DFT results

In4Al4AsP5Sb2 in P1 was studied in HISS (remark: doubtful: it includes the strain energy of another functional's geometry), where its In₂Al₂P₃Sb–In₂Al₂As₃Sb mixing energy (Cm endmembers as reference) equals 5.591 meV atom⁻¹.